Computed values

V$_9$GaSn$_2$ (space group P$\bar{3}$c1, no. 165) / r2SCAN / site magnetic moment (max.): 1.41 Bohr magnetons / J$_s$: 0.00 T / unsigned degree of spin polarisation at E$_F$: 0.00 % / ferromagnetic stabilization energy relative to the lowest competing magnetic order: -41 meV per magnetic atom
Mn5TeCl9 (space group P21212) / r2SCAN / site magnetic moment (max.): 4.44 Bohr magnetons / J$_s$: 0.00 T / ferromagnetic stabilization energy relative to the lowest competing magnetic order: -50 meV per magnetic atom
Ba$_2$NiAlN$_3$ (space group P2$_1$/c, no. 14) / r2SCAN / site magnetic moment (max.): 1.06 Bohr magnetons / J$_s$: 0.00 T / ferromagnetic stabilization energy relative to the lowest competing magnetic order: -31 meV per magnetic atom
VWCu$_2$ (space group P2$_1$/m, no. 11) / r2SCAN (remark: the magnetic order is undecided) / site magnetic moment (max.): 1.05 Bohr magnetons / J$_s$: 0.00 T / unsigned degree of spin polarisation at E$_F$: 1 % / ferromagnetic stabilization energy relative to the lowest competing magnetic order: -1 meV per magnetic atom
LaCrO3 (space group Pnma) / r2SCAN+U / site magnetic moment (max.): 2.37 Bohr magnetons / J$_s$: 0.00 T / ferromagnetic stabilization energy relative to the lowest competing magnetic order: -63 meV per magnetic atom; vs lab value: ordered moment = 2.5 μB (orthorhombic perovskite, for Cr, neutron diffraction)
ZnScO (space group P3, no. 143) / r2SCAN (remark: the magnetic order is undecided) / site magnetic moment (max.): 0.23 Bohr magnetons / J$_s$: 0.01 T / unsigned degree of spin polarisation at E$_F$: 11 % / ferromagnetic stabilization energy relative to the lowest competing magnetic order: 0.0 meV per magnetic atom
MgNpRuO6 (space group Pmmm) / r2SCAN / site magnetic moment (max.): 1.07 Bohr magnetons / J$_s$: 0.00 T / ferromagnetic stabilization energy relative to the lowest competing magnetic order: -114 meV per magnetic atom
FeCo$_2$Al$_4$ (space group R$\bar{3}$m, no. 166) / r2SCAN / site magnetic moment (max.): 2.31 Bohr magnetons / J$_s$: 0.33 T / unsigned degree of spin polarisation at E$_F$: 54 % / ferromagnetic stabilization energy relative to the lowest competing magnetic order: 11.6 meV per magnetic atom
ZnMnCrTe$_3$ (space group P4mm, no. 99) / r2SCAN+rVV10 / site magnetic moment (max.): 4.11 Bohr magnetons / J$_s$: 0.00 T / unsigned degree of spin polarisation at E$_F$: 0.00 % / ferromagnetic stabilization energy relative to the lowest competing magnetic order: -184 meV per magnetic atom
Co$_6$Ag$_3$C (space group Fmmm, no. 69) / r2SCAN (remark: the magnetic order is undecided) / site magnetic moment (max.): 2.07 Bohr magnetons / J$_s$: 0.99 T / unsigned degree of spin polarisation at E$_F$: 58 % / ferromagnetic stabilization energy relative to the lowest competing magnetic order: 1 meV per magnetic atom
Co$_2$Ni$_6$Cu$_2$H$_5$ (space group R$\bar{3}$m, no. 166) / r2SCAN (remark: the magnetic order is undecided) / site magnetic moment (max.): 2.03 Bohr magnetons / J$_s$: 0.00 T / unsigned degree of spin polarisation at E$_F$: 0.00 % / ferromagnetic stabilization energy relative to the lowest competing magnetic order: -3 meV per magnetic atom
CeMnCl$_6$ (space group P4$_2$nm, no. 102) / r2SCAN+U / site magnetic moment (max.): 4.47 Bohr magnetons / J$_s$: 0.26 T / ferromagnetic stabilization energy relative to the lowest competing magnetic order: 1 meV per magnetic atom
PtHfIrO$_6$ (space group Pca2$_1$, no. 29) / r2SCAN / site magnetic moment (max.): 0.23 Bohr magnetons / J$_s$: 0.00 T / ferromagnetic stabilization energy relative to the lowest competing magnetic order: -18 meV per magnetic atom
GdZn$_3$O$_4$ (space group P3, no. 143) / r2SCAN (remark: the magnetic order is undecided) / site magnetic moment (max.): 6.84 Bohr magnetons / J$_s$: 0.09 T / unsigned degree of spin polarisation at E$_F$: 4 % / ferromagnetic stabilization energy relative to the lowest competing magnetic order: -4 meV per magnetic atom
TiP$_3$N$_6$ (space group P2$_1$, no. 4) / r2SCAN+rVV10 (remark: the magnetic order is undecided) / site magnetic moment (max.): 0.76 Bohr magnetons / J$_s$: 0.11 T / ferromagnetic stabilization energy relative to the lowest competing magnetic order: 1 meV per magnetic atom
Cu$_3$MoO$_6$ (space group P$\bar{1}$, no. 2) / r2SCAN / site magnetic moment (max.): 0.63 Bohr magnetons / J$_s$: 0.00 T / ferromagnetic stabilization energy relative to the lowest competing magnetic order: -19.5 meV per magnetic atom
Al2RhO5 (space group P-1) / r2SCAN (remark: the magnetic order is undecided) / site magnetic moment (max.): 0.48 Bohr magnetons / J$_s$: 0.00 T / ferromagnetic stabilization energy relative to the lowest competing magnetic order: -8 meV per magnetic atom
LuFe2CrO6 (space group R3) / r2SCAN+U / site magnetic moment (max.): 3.92 Bohr magnetons / J$_s$: 0.32 T / ferromagnetic stabilization energy relative to the lowest competing magnetic order: -158 meV per magnetic atom
AlZrMoS$_5$ (space group R$\bar{3}$m, no. 166) / r2SCAN+rVV10 / site magnetic moment (max.): 0.09 Bohr magnetons / J$_s$: 0.01 T / unsigned degree of spin polarisation at E$_F$: 63 % / ferromagnetic stabilization energy relative to the lowest competing magnetic order: 5 meV per magnetic atom
Mn$_4$Fe$_3$Sb$_3$ (space group P$\bar{3}$m1, no. 164) / r2SCAN+rVV10 / site magnetic moment (max.): 3.92 Bohr magnetons / J$_s$: 1.50 T / unsigned degree of spin polarisation at E$_F$: 38 % / ferromagnetic stabilization energy relative to the lowest competing magnetic order: 5 meV per magnetic atom
Ho$_2$ScGe$_2$ (space group P4/mbm, no. 127) / r2SCAN (remark: 4f moments left out; the magnetic order is undecided) / site magnetic moment (max.): 0.14 Bohr magnetons / J$_s$: 0.05 T / unsigned degree of spin polarisation at E$_F$: 4 % / ferromagnetic stabilization energy relative to the lowest competing magnetic order: 3 meV per magnetic atom
CoPtGa$_2$O$_6$ (space group I2$_1$2$_1$2$_1$, no. 24) / r2SCAN+U / site magnetic moment (max.): 2.56 Bohr magnetons / J$_s$: 0.00 T / ferromagnetic stabilization energy relative to the lowest competing magnetic order: -3 meV per magnetic atom
InAl2TiO6 (space group P-1) / r2SCAN+U (remark: the magnetic order is undecided) / site magnetic moment (max.): 0.71 Bohr magnetons / J$_s$: 0.10 T / ferromagnetic stabilization energy relative to the lowest competing magnetic order: 0.0 meV per magnetic atom
PaMo$_3$O$_{10}$ (space group P6mm, no. 183) / r2SCAN+U / site magnetic moment (max.): 0.43 Bohr magnetons / J$_s$: 0.19 T / ferromagnetic stabilization energy relative to the lowest competing magnetic order: 1 meV per magnetic atom
Ga$_2$TaSe$_5$ (space group P6$_3$/mmc, no. 194) / r2SCAN+rVV10 (remark: the magnetic order is undecided) / site magnetic moment (max.): 0.15 Bohr magnetons / J$_s$: 0.02 T / unsigned degree of spin polarisation at E$_F$: 23 % / ferromagnetic stabilization energy relative to the lowest competing magnetic order: 1 meV per magnetic atom
FePb$_2$Sb (space group C2/m, no. 12) / r2SCAN+rVV10 (remark: the magnetic order is undecided) / site magnetic moment (max.): 2.95 Bohr magnetons / J$_s$: 0.28 T / unsigned degree of spin polarisation at E$_F$: 22 %
Ru$_2$VO$_7$ (space group Cc, no. 9) / r2SCAN+rVV10 / site magnetic moment (max.): 0.89 Bohr magnetons / J$_s$: 0.00 T / ferromagnetic stabilization energy relative to the lowest competing magnetic order: -86 meV per magnetic atom
Cr5ZnN2 (space group C2/m) / r2SCAN / site magnetic moment (max.): 2.48 Bohr magnetons / J$_s$: 0.00 T / unsigned degree of spin polarisation at E$_F$: 0.00 %
V$_2$Sn (space group I4/mmm, no. 139) / r2SCAN / site magnetic moment (max.): 1.73 Bohr magnetons / J$_s$: 0.00 T / ferromagnetic stabilization energy relative to the lowest competing magnetic order: -123.7 meV per magnetic atom
TaCo$_3$CuAs$_4$ (space group P4/nmm, no. 129) / r2SCAN+rVV10 / site magnetic moment (max.): 0.91 Bohr magnetons / J$_s$: 0.01 T / unsigned degree of spin polarisation at E$_F$: 4 %
TaFeAl2 (space group Cmcm) / r2SCAN / site magnetic moment (max.): 2.12 Bohr magnetons / J$_s$: 0.00 T / unsigned degree of spin polarisation at E$_F$: 0.00 % / ferromagnetic stabilization energy relative to the lowest competing magnetic order: -160 meV per magnetic atom
RhVS$_4$ (space group P$\bar{1}$, no. 2) / r2SCAN+rVV10 / site magnetic moment (max.): 1.63 Bohr magnetons / J$_s$: 0.00 T / unsigned degree of spin polarisation at E$_F$: 0.00 %